Within r²SCAN with HSE06 band edges, a Cl_F center in IrF3 in #167 (defect formation energy minimized over growth conditions) is found to have a defect formation energy at mid-gap of 0.70 eV.

A Mg_Ga center in BaGa2Ge2O8 in #14 (Wyck. 4e, frac. coords 0.43 0.08 0.73, defect's lowest-energy growth limit) was studied in r²SCAN with HSE06 band edges (remark: further charges may be stable), where its defect formation energy at mid-gap equals 1.34 eV.

Within r²SCAN with HSE06 band edges, a Cl_O center in Ba2InO3F in #129 (Wyckoff 2c, x = 0.25, y = 0.25, z = 0.92, in the chemical potential limit that most favors the defect) is found to have a defect formation energy at mid-gap of 0.90 eV.

Within r²SCAN with HSE06 band edges, a Fe_Nb center in Sr2GaNbO6 in #87 (defect formation energy minimized over growth conditions) (remark: further charges may be stable) is found to have a defect formation energy at mid-gap of 0.12 eV.

A F_i center in L-SbOF (defect formation energy minimized over growth conditions) was studied in r²SCAN+rVV10 with HSE06 band edges, where its defect formation energy at mid-gap equals 0.34 eV.

A H_i center in Ba2GaGeN in #11 (defect formation energy minimized over growth conditions) was studied in r²SCAN+rVV10 with HSE06 band edges, where its defect formation energy at mid-gap equals 0.39 eV.

Within r²SCAN+rVV10 with HSE06 band edges, a V_S center in cinnabar (HgS) in #154 (defect formation energy minimized over growth conditions) (remark: further charges may be stable) is found to have a defect formation energy at mid-gap of 0.84 eV.

Within r²SCAN with HSE06 band edges, an Al_Cd center in AgCd2AlO4 in #121 (reservoirs: phases into which the host would decompose) (remark: further charges may be stable) is found to have a defect formation energy at mid-gap of -0.36 eV.

Within r²SCAN with HSE06 band edges, a Bi_i center in BaBi2O6 in #162 (reservoirs: phases into which the host would decompose) is found to have a defect formation energy at mid-gap of -0.01 eV.

Manganese at the yttrium position in scheelite-type O4VY (Δμ at the growth limit of lowest defect ΔHf) was studied in r²SCAN with HSE06 band edges, where its defect formation energy at mid-gap equals 1.25 eV.

Within r²SCAN with HSE06 band edges, a Si_V center in ScVO2(SeO3)2 in #14 (defect formation energy minimized over growth conditions) is found to have a defect formation energy at mid-gap of 3.02 eV.

Within r²SCAN with HSE06 band edges, a F_O center in HfOS in #198 (defect formation energy minimized over growth conditions) (remark: further charges may be stable) is found to have a defect formation energy at mid-gap of -0.03 eV.